{"compound": "Co3NiMn4", "space_group": "Im-3m", "method": "PBEsol", "reflectance R at λ = 589 nm [%]": 62.09, "refractive index at a wavelength of 589 nm": 4.008, "589 nm extinction coefficient": 4.148, "refractive index at a wavelength of 193 nm": 0.909, "193 nm extinction coefficient": 1.787}
{"compound": "orthorhombic CaZrO3", "space_group": "Pnma", "method": "HSE06+BSE", "reflectance R at λ = 589 nm [%]": 13.43, "refractive index at a wavelength of 589 nm": 2.157, "measured": "refractive index 2.05 (orthorhombic perovskite, at 589 nm, least principal value)"}
{"compound": "ilmenite-type MgGeO3", "space_group": "R-3", "system": "W substituting for Mg, 1 in 8", "method": "PBEsol", "remark": "doubtful: the moment doesn't fit the electron count, so bands are partly filled on this k-mesh", "reflectance R at λ = 589 nm [%]": 9.437, "refractive index at a wavelength of 589 nm": 1.753, "589 nm extinction coefficient": 0.405, "refractive index at a wavelength of 193 nm": 2.228, "193 nm extinction coefficient": 0.664}
{"compound": "CuCrO4", "space_group": "Cmcm", "method": "r2SCAN", "reflectance R at λ = 589 nm [%]": 27.11, "refractive index at a wavelength of 589 nm": 2.800, "589 nm extinction coefficient": 0.963, "refractive index at a wavelength of 193 nm": 1.188, "193 nm extinction coefficient": 1.649}
{"compound": "Sc2Pd3PtZn3", "space_group": "Cm", "method": "PBEsol", "reflectance R at λ = 589 nm [%]": 55.61, "refractive index at a wavelength of 589 nm": 2.552, "589 nm extinction coefficient": 3.222, "refractive index at a wavelength of 193 nm": 1.376, "193 nm extinction coefficient": 2.232}
{"compound": "WO3", "space_group": "P4/nmm", "system": "Fe at the W position (FeW), 25% Fe substitution", "method": "PBEsol", "remark": "doubtful: two programs disagree under PBEsol", "reflectance R at λ = 589 nm [%]": 23.80, "refractive index at a wavelength of 589 nm": 2.426, "589 nm extinction coefficient": 0.999, "refractive index at a wavelength of 193 nm": 0.634, "193 nm extinction coefficient": 1.367}
{"compound": "Ru5Pt3Al8", "space_group": "Pm-3m", "method": "LAK", "remark": "doubtful", "reflectance R at λ = 589 nm [%]": 42.96, "refractive index at a wavelength of 589 nm": 2.791, "589 nm extinction coefficient": 2.281}
{"compound": "CuNCO", "space_group": "P21/m", "method": "HSE06+BSE", "reflectance R at λ = 589 nm [%]": 16.77, "refractive index at a wavelength of 589 nm": 2.387}
{"compound": "CaMg2Tl4Al2", "space_group": "C2/m", "method": "r2SCAN", "reflectance R at λ = 589 nm [%]": 74.48, "refractive index at a wavelength of 589 nm": 2.252, "589 nm extinction coefficient": 4.971, "refractive index at a wavelength of 193 nm": 0.322, "193 nm extinction coefficient": 1.802}
{"compound": "Hf3ZrW2Si6C12", "space_group": "P31m", "method": "PBEsol", "reflectance R at λ = 589 nm [%]": 35.54, "refractive index at a wavelength of 589 nm": 3.247, "589 nm extinction coefficient": 1.454, "refractive index at a wavelength of 193 nm": 2.335, "193 nm extinction coefficient": 2.374}
{"compound": "InAl5", "space_group": "P2/m", "method": "r2SCAN", "reflectance R at λ = 589 nm [%]": 91.39, "refractive index at a wavelength of 589 nm": 1.262, "589 nm extinction coefficient": 7.314, "refractive index at a wavelength of 193 nm": 0.108, "193 nm extinction coefficient": 2.266}
{"compound": "PtAuB2", "space_group": "F222", "method": "LAK", "reflectance R at λ = 589 nm [%]": 38.99, "refractive index at a wavelength of 589 nm": 1.719, "refractive index at a wavelength of 193 nm": 1.675, "193 nm extinction coefficient": 1.797}